DFT results

* fcc Fe (Fm-3m), Au substituting for Fe, 1 in 27: SevenNet-l3i5 (machine-learned potential) substitution energy E_sub 0.47 eV
* Mg₅Si₃ (Fmmm, No. 69), substitutional arsenic on the silicon site (AsSi) (5-fold site), 1/12 substitution: GGA-PBEsol substitution energy E_sub -0.78 eV
* Pt₃Cu₅ (Cmmm, No. 65), substitutional zinc on the copper site (ZnCu) (site 1 of 3), 1/20 substitution: r²SCAN+SOC (remark: doubtful: it includes the strain energy of another functional's geometry) substitution energy E_sub -0.77 eV
* Co₅Al₆ (C2/m, No. 12), substitutional iron on the cobalt site (FeCo) (14-fold site), 1/15 substitution: GGA-PBEsol substitution energy E_sub 0.40 eV
* Zr₃InN₂ (P6₃/mmc, No. 194), substitutional sulfur on the nitrogen site (SN), 1/12 substitution: PET-MAD-S 1.6 (machine-learned potential) substitution energy E_sub 1.50 eV
* Ca₂Au₃Bi (P6/mmm, No. 191), substitutional titanium on the calcium site (TiCa) (next to 12 Au and 2 Ca), 1/12 substitution: r²SCAN+D3(BJ) (remark: doubtful: it includes the strain energy of another functional's geometry) substitution energy E_sub 2.01 eV
* Zr2Zn3In3 (Pmmm), Hf substituting for Zr, 1 in 8: SevenNet-l3i5 (machine-learned potential) substitution energy E_sub 0.48 eV
* Ni5Sn7 (I4mm), Bi substituting for Sn (site 3 of 3), 1 in 21: HSE substitution energy E_sub 0.86 eV
* monoclinic InTaO₄, substitutional palladium on the tantalum site (PdTa), 1/4 substitution: r²SCAN+D3(BJ)-ATM substitution energy E_sub 11.23 eV
* pilsenite (Bi₄Te₃), substitutional tin on the bismuth site (SnBi) (6-fold site), 1/16 substitution: GGA-PBEsol substitution energy E_sub -0.09 eV
* GaAlP₂ (P3m1, No. 156), substitutional boron on the aluminum site (BAl) (site 3 of 4), 1/16 substitution: HSE (remark: doubtful: it includes the strain energy of another functional's geometry) substitution energy E_sub 2.11 eV
* Ga₃AlP₃Sb (P3m1, No. 156), substitutional zinc on the aluminum site (ZnAl) (next to 3 P and 1 Sb), 1/6 substitution: r²SCAN substitution energy E_sub 0.28 eV
* CaCoGa₄ (P2₁/m, No. 11), substitutional nickel on the cobalt site (NiCo), 1/4 substitution: GGA-PBEsol substitution energy E_sub -0.48 eV
* Ca₂RuIrSn₄ (Amm2, No. 38), substitutional copper on the iridium site (CuIr), 1/4 substitution: r²SCAN substitution energy E_sub 0.97 eV
* 6H-SiC (P63mc), Te substituting for Si (site 1 of 3), 1 in 24: GAM substitution energy E_sub 7.77 eV
* CaF2 (Fm-3m), Zr substituting for Ca, 1 in 8: PET-OMat-S+D3(BJ) (machine-learned potential) substitution energy E_sub 4.94 eV